Simulation summary

At the r2SCAN level, Hf4Fe3Pd in Pmmm shows a plasma frequency of 4.84 eV, a rms Fermi velocity of 5.38 ×10⁵ m/s, a resistivity times mean free path of 12.1 ×10⁻¹⁶ Ω m², a lowest plasma frequency of 4.62 eV, a highest plasma frequency of 4.95 eV and a resistivity times mean free path along best axis of 11.3 ×10⁻¹⁶ Ω m².

According to r2SCAN, YRh3Sn2 in P6/mmm has a plasma frequency of 4.57 eV, a rms Fermi velocity of 6.89 ×10⁵ m/s, a resistivity times mean free path of 18.5 ×10⁻¹⁶ Ω m², a lowest plasma frequency of 2.24 eV, a highest plasma frequency of 7.25 eV and a resistivity times mean free path along best axis of 7.77 ×10⁻¹⁶ Ω m².

According to r2SCAN, Hf3TaRu2 in P4/mmm has a plasma frequency of 4.79 eV, a rms Fermi velocity of 4.92 ×10⁵ m/s, a resistivity times mean free path of 11.2 ×10⁻¹⁶ Ω m², a lowest plasma frequency of 3.59 eV, a highest plasma frequency of 5.29 eV and a resistivity times mean free path along best axis of 9.17 ×10⁻¹⁶ Ω m².

According to r2SCAN, V12GaAs3 in Pmmm has a plasma frequency of 2.68 eV, a rms Fermi velocity of 1.88 ×10⁵ m/s, a resistivity times mean free path of 14.7 ×10⁻¹⁶ Ω m², a lowest plasma frequency of 2.56 eV, a highest plasma frequency of 2.86 eV and a resistivity times mean free path along best axis of 13.9 ×10⁻¹⁶ Ω m².